{"compound": "Zn2Mg4S3Se3", "space_group": "P3m1, trigonal", "method": "PBEsol", "density [g/cm³]": 3.362, "mean distance to the nearest neighbour [Å]": 2.439, "lattice constant a [Å]": 4.026, "lattice constant c [Å]": 19.74, "mean distance from the Mg site to its 4 nearest neighbours [Å]": 2.489}